Calculated properties

gaseous Cl2⁺, doublet, cation of: chlorine by ωB97X-D3(BJ) -> chlorine–chlorine distance 1.878 Å